Compound & Case & Functional & Remark & ε$_{r}$ along b between E = −1 and +1 MV/cm & P(1 MV/cm) − P(0) along b [μC/cm²] & Stored energy density ∫E dP from 0 to 1 MV/cm along b [J/cm³] \\
\hline
BaSnO$_{3}$ in its perovskite form & sp. gr. I4/mcm, zero-stress lattice held fixed, one domain at 0 K, pseudocubic a, b, c from shortest to longest & LDA & not checked against measurements; its symmetry isn't settled & 20.4 & 1.72 & 0.86 \\